Simulation summary

r2SCAN with a full core hole gives an O atom (neighbours Zn at 1.87 Å (which has 4 O), Zn at 1.98 Å (5 O), In at 2.08 Å (6 O), In at 2.22 Å (6 O)) in a-InGaZnO$_4$ cooled at a rate of 270 × 10¹² K/s (defect-free, quenched sample 3, 1 eV broadening, energy scale calibrated to ZnO's measured peak) (remark: not checked against measurements; a learned potential made the glass) an O K-edge σ$_{abs}$ at peak 1 of 2 of 1.26 Mb and an O K-edge XAS intensity at the top of peak 2 of 2 (as a cross section) of 0.91 Mb.